When the etch step (*Ge)GeHF2 + HF(g) → *GeH + GeHF3(g) (HF breaking the last Ge-Ge back bond) on Ge(111), with one H on each top Ge atom (1.25 nm² cell) is calculated with transition-state theory on RPBE//r2SCAN+rVV10 (remark: r2SCAN+rVV10 missed its lab check on barriers), the log10 of the forward rate per vacant site (s⁻¹) from the gas at a reactant partial pressure of 1 Torr and 25 °C is -25.7, the log10 of the forward rate per vacant site (s⁻¹) from the gas at a reactant partial pressure of 1 Torr and 250 °C is -13.3 and the log10 of the forward rate per vacant site (s⁻¹) from the gas at a reactant partial pressure of 1 Torr and 600 °C is -6.6.
We ran transition-state theory on rev-vdW-DF2//r2SCAN+rVV10 on the etch step (*O)2SiF2 + Cl2(g) → (*O)SiClF2 + *OCl (Cl2 breaking the Si-O back bond; once the site has reacted with 1 HF) on α-cristobalite SiO2(101) surface with a coverage of 4.9 F/nm² (1.63 nm² cell) (remark: r2SCAN+rVV10 missed its lab check on barriers; a higher saddle may lie on the way; a lower path may exist) and found that its log10 of the forward rate per vacant site (s⁻¹) from the gas at a reactant partial pressure of 1 Torr and 25 °C is -35.8, its log10 of the forward rate per vacant site (s⁻¹) from the gas at a reactant partial pressure of 1 Torr and 250 °C is -19.6, its log10 of the forward rate per vacant site (s⁻¹) from the gas at a reactant partial pressure of 1 Torr and 600 °C is -10.8, its log10 of the rate constant in s⁻¹ for reaction from the adsorbed state at 25 °C is -29.8 and its log10 of the rate constant in s⁻¹ for reaction from the adsorbed state at 250 °C is -12.2.